[HSE06 at r²SCAN's lattice] monoclinic zirconia, Ca–Si complex (Ca_Zr–Si_Zr), charge -2, C1 symmetry: mean Si–O distance (defect Si to 3 O neighbours) = 1.648 Å